Crystal  Space group  System  Method  Remark  Formation energy relative to that of C on Si's site, at the 4c Si site whose nearest neighbor is Si at 2.51 Å [eV]  E_f − E_f,min for C sites, Ti-rich limit bounded by zero native defect formation energy [eV]  E_f − E_f,min for C sites, Si-rich limit bounded by zero native defect formation energy [eV]  E_f − E_f,min for C sites at mid-range chemical potentials [eV]
titanium disilicide  No. 63  C_i-v_Si pair, vacancy on the 4c Si site whose nearest neighbor is Si at 2.51 Å, in a hole beside the vacant site  r²SCAN  not checked against measurements  -0.51  0.76  1.55  0.76